DFT results

r²SCAN+rVV10 predicts that the reaction O-H* + O-GaEt2* → (O)2GaEt* + C2H6 (later ligand exchange; following O-H* + GaEt3 → O-GaEt2* + C2H6; the grafted Ga is bonded to one O and one OH of the surface) on hydroxylated wurtzite ZnO(0001) surface with a bridging OH density of 5.6 nm⁻² (1.08 nm² slab cell) (remark: may be largely strain; the polar slab has an unscreened field) has a zero-point correction to the reaction energy (to the separated products) of -0.02 eV.
B3LYP-D4/C-PCM predicts that the first transition state in the aqueous cleavage of the Si-O bond of Si(OH)3-OCH3 (a cluster model of deposited SiO2) by F⁻ (3 further explicit waters, etchant at 1 mol/L, associative path; at this point: Si-F forms) has a Si-O distance (bond to the leaving group) of 1.691 Å, a magnitude of the imaginary frequency of 159 cm-1, a Si-F distance (forming bond) of 2.151 Å and an angle between the forming bond and the bond to the leaving group of 177 degrees.
hybrid DFT (HSE06) gives Hg$_\text{Al}$ in wurtzite aluminum nitride (net spin moment: 2 μB for charge +1, 1 μB for charge 0) a transition level above valence band (+1/0) of 0.58 eV and a transition level below conduction band (+1/0) of 5.02 eV.
DFT (r2SCAN) gives Si dangling bond with two Si and one O back bonds near the interface of Si(001) with a HfO$_2$/SiO$_2$ stack (0.6 Å into the Si from interface 1, the upper (001) face of Si against SiO2, total charge 0, reaction: Si-H + H2O → Si-OH + H2) (remark: one path at one site in one model; not checked against measurements) an energy of the initial state relative to the neutral passivated site alone and H2O in the gas of -1.64 eV and an energy of the transition state relative to the neutral passivated site alone and H2O in the gas of 1.63 eV.
r²SCAN+rVV10 predicts that HfI$_4$ on Si(100)-(2×1) with each dimer atom capped by a single Cl (molecularly adsorbed at 0.85 per nm²) (remark: at best metastable, as a reacted form is lower in r2SCAN+rVV10) has a shortest nonbonded distance from adsorbate Hf to surface Cl of 4.14 Å and a largest change in Hf-I bond length on adsorption of 0.008 Å.
DFT (r2SCAN) gives substitutional Ru on the W site in amorphous WN (arithmetic mean over sites) (remark: not checked against measurements; a learned potential made the glass; sites were chosen for an easy hop of the host's atom) a barrier to hop into a neighbouring W vacancy of 0.72 eV.
r²SCAN+rVV10 predicts that tetrakis(dimethylamido)hafnium adsorbed on a full inhibitor layer of 1-hexyne (bound by BuCCH → C6H9* + ½ H2; 5.4 per nm²) on bare W(110) (1.48 nm² cell) has a shortest distance from the molecule's Hf to an inhibitor's H of 3.17 Å, a height of the precursor's Hf above the undisturbed layer's top heavy atom of 3.4 Å and a net Bader charge of the adsorbed molecule of 0.02 e.
DFT (r2SCAN) gives C trapped at a vacancy of Al in RuAl (space group Pm-3m) (C next to 4 Ru and 1 Al) a shortest C-Ru distance of 2.02 Å, a shortest C-Al distance of 2.10 Å and a distance of C from the nearest ideal Al site (a vacated one) of 1.14 Å.
DFT (r2SCAN) predicts that an O atom (bonded to 2 In and 1 Ga; 3.97 Å from the defect) at interstitial H (charge -1; as H on metal; nearest metals Ga at 1.6 Å, Zn at 2.0 Å, Zn at 2.4 Å, Ga at 3.1 Å and Zn at 3.1 Å) in a-InGaZnO$_4$ model prepared by cooling at 3 K/ps (remark: such values missed their lab check; a learned potential made the glass; usually not the lowest form at this charge) has a quadrupole coupling C_Q of ¹⁷O of -5.11 MHz and a field-gradient asymmetry η of 0.70.
HSE06 ΔSCF on r²SCAN+rVV10 geometries predicts that a surface Al atom (bonded to 5 O, and to F of the adsorbate; 3.5 Å below the adsorbate-free surface's top heavy atom) beside reacted XeF2 (split into Xe (with no bond to the surface) and 2 × F (on Al)) on Al$_2$O$_3$ (amorphous, 7.2 surface OH per nm²) (at a coverage of 0.90/nm²) (remark: its lab check passed, but had no case like this; one small patch, and a learned potential made the glass; the surface is metastable, as it has a lower form; its calibration, in a metal, may not carry over; other products may be lower) has a core-level Al 2p3/2 binding energy (from the vacuum level of the adsorbate-free surface, calibrated to one measured line) of 79.10 eV.
r²SCAN+rVV10//rev-vdW-DF2 predicts that Al(hfac)(CH3)2 adsorbed on Rh(111) (hfac: hexafluoroacetylacetonate) (remark: the same calculation in rev-vdW-DF2 missed its lab check on binding energies; a bond is so stretched that an adsorbate may be little more than its pieces; some starts fell apart, so it may be short-lived; the slab's lower magnetic state isn't used) has a harmonic free energy of adsorption at 10 Pa (200 °C) of -1.83 eV, a harmonic free energy of adsorption at 10 Pa (300 °C) of -1.49 eV and a harmonic free energy of adsorption at 10 Pa (400 °C) of -1.15 eV.
DLPNO-CCSD(T)/CBS//B3LYP-D4 plus ωB97M-V/SMD solvation gives Si(SiH$_3$)$_3$-F + OH⁻ (Si-F cleavage in water, cluster model of halogen-etched Si) (1 further explicit water, etchant at 1 mol/L, associative path) (remark: this method missed its lab check; with so few waters the separated reactants lie too high, so the etchant seems too reactive) a Gibbs energy of the reactant complex relative to the separated reactants (25 °C) of 27.8 kJ/mol, a Gibbs energy of the intermediate relative to the separated reactants (adduct, 25 °C) of -32.3 kJ/mol, a Gibbs energy of the second transition state relative to the separated reactants (Si-F breaks, 25 °C) of -29.3 kJ/mol and a Gibbs energy of the product complex relative to the separated reactants (25 °C) of -49.7 kJ/mol.